| Formula | Case | Method | Remark | Equilibrium charge state for E_F = E_VBM of a-InGaZnO4 [e] | Stable charge state at the CBM of amorphous InGaZnO4 [e] |
|---|---|---|---|---|---|
| O-vacancy defect near the interface of an amorphous SiO2 film on amorphous InGaZnO4 (model #2) | 1.2 Å into the amorphous InGaZnO4 from interface 1, at a site bonded to 1 In + 2 Zn | HISS | one site in one model; shallow levels aren't counted; the defect moves or rebonds away from this site; a nearby site is lower; a lower structure may be missing | 2 | 0.00 |
| V_O with NH added, near the amorphous Al2O3/amorphous InGaZnO4 interface | 0.2 Å into the amorphous InGaZnO4 from interface 1 | HSE06 | one site in one model; shallow levels aren't counted; the passivant doesn't stay bonded at the defect; includes a wider rearrangement of the stack | 4 | 0.00 |